r2SCAN+rVV10 run on 1T-ZrS2 monolayer, free-standing, with one top-side S point vacancy and one Fe atom, relaxed adsorption configuration, approached from below finished: Bader charge of Fe = 0.38 e, Hirshfeld moment of Fe = 2.36 μB, net spin moment = 2 μB, shortest Fe-S distance = 2.20 Å, shortest Fe-Zr distance = 2.78 Å
r2SCAN on HSE06 geometries run on quartz (SiO2) (P3221, No. 154), vacancy–vacancy complex (V_{O}–V_{Si}), charge -1, spin 1/2, about C1 symmetry, nucleus: Si with 4 O at 1.59 to 1.65 Å, 1.59 Å from the atom with the most spin finished: net spin on the atom (in its Voronoi cell) = 0.006 electrons
DD-r2SCAN run on 4H-SiC, fluorine–vacancy complex (F_{C}–V_{C}), lowest-energy configuration for each charge state (remark: not checked against measurements) finished: relaxation volume (charge 0) = 4.2 Å³, slope of the formation energy with tensile biaxial strain in the (001) plane (charge 0) = -76 meV/%, slope of the formation energy with tensile strain under uniaxial stress along [100] (charge 0, minimum over orientations) = -132 meV/%, slope of the formation energy with tensile strain under uniaxial stress along [100] (charge 0, maximum over orientations) = 40 meV/%
rev-vdW-DF2 run on Cl* on Mo(321) (remark: this method missed its lab check on binding energies) finished: harmonic free energy of adsorption at 10 Pa (200 °C) = -3.70 eV, harmonic free energy of adsorption at 10 Pa (300 °C) = -3.50 eV, harmonic free energy of adsorption at 10 Pa (400 °C) = -3.29 eV
r2SCAN run on a-InGaZnO4 (low density, 5.53 g/cc), O atom (bonded to 3 In and 1 Zn; 3.69 Å from the defect) at interstitial H (charge -1; as H on metal; nearest metals Zn at 1.6 Å, In at 2.0 Å, Zn at 3.2 Å, Zn at 3.3 Å and In at 3.7 Å) (remark: such values missed their lab check; a learned potential made the glass; usually not the lowest form at this charge) finished: quadrupole coupling C_Q of ¹⁷O = -3.21 MHz, field-gradient asymmetry η = 0.83
transition-state theory on rev-vdW-DF2//r2SCAN+rVV10 run on bare (111) face of copper, reaction hexyne → C6H9* + H* (by C-H scission; hexyne = 3-hexyne), cell footprint 0.88 nm², gas pressure set to 10 Pa (remark: this method missed its lab check on sticking probabilities; assumes that the H is carried off) finished: log10 of the net rate per site in s⁻¹, ignoring competing reactions (150 °C) = 1.0, log10 of the net rate per site in s⁻¹, ignoring competing reactions (250 °C) = 2.4, log10 of the net rate per site in s⁻¹, ignoring competing reactions (350 °C) = 1.9, log10 of the net rate per site in s⁻¹, ignoring competing reactions (450 °C) = 1.6
r2SCAN+rVV10 run on SiMe4 adsorbed on Ru(0001), with a full layer of H in fcc hollows, not dissociated, surface concentration 0.99E14 cm-2 finished: shortest nonbonded distance from adsorbate H to surface Ru = 3.06 Å
r2SCAN with HSE06 band edges + a polaron self-interaction correction run on cubic Y2O3, substitutional aluminum impurity at the yttrium site (Al_{Y}), Wyckoff site 8a, coordination number 6 with O ligands, mean distance 2.28 Å, optimal growth conditions for this dopant, elemental-referenced chemical potentials -6.86 eV (Al) and -8.04 eV (Y) (remark: not checked against measurements) finished: formation energy with Fermi level at valence band top (charge +1) = 0.92 eV